Computed values

formula & symmetry & system & method & remark & maximum zone-center phonon frequency (no LO-TO splitting) [cm⁻¹] \\
\hline
NaGeSb & P63mc & +2% biaxial strain in the (0001) plane, other dimensions held & r²SCAN & without LO-TO splitting & 218 \\
Ag2SrSiS4 & I222, no. 23 & - & PET-OMat-S (machine-learned potential) & without LO-TO splitting & 490 \\
Ni4ZrTi2Sb4 & I-42m, no. 121 & +3% shear deformation between [100] and [001] & PET-OMat-S (machine-learned potential) & without LO-TO splitting & 263 \\
Al5P4Sb & Imm2, no. 44 & - & PBEsol & without LO-TO splitting & 437 \\
Ga7PAs5Sb & R3m & - & PET-OMat-S (machine-learned potential) & without LO-TO splitting & 335 \\
Pt3RhCa2 & R-3m, no. 166 & - & HSE06 & without LO-TO splitting & 236 \\
CaO3 & Aea2, no. 41 & +0.5% (001) biaxial strain & PBEsol & without LO-TO splitting & 924 \\
Ti2Si3C5 & I-4m2, no. 119 & - & MACE-MPA-0 (machine-learned potential) & without LO-TO splitting & 698 \\